Computed values

Compound  Case  Functional  Remark  Smallest-magnitude eigenvalue of the ¹²⁵Te hyperfine tensor A [MHz]  ¹²⁵Te hyperfine tensor eigenvalue middle in magnitude [MHz]  Principal hyperfine constant A of ¹²⁵Te with the greatest absolute value [MHz]
diamond cubic silicon  complex formed by substitutional Te and substitutional Au, charge +1, spin 1, about C3v symmetry, nucleus: Te with 3 Si at 2.57 Å and 1 Au at 2.74 Å, part of the defect, 2.74 Å from the atom with the most spin  HSE06 hybrid DFT  the ground state is unsure; the isotropic part lacks core polarization; in a test radical the isotropic part was over 25% off the all-electron value  69.7  69.7  82.5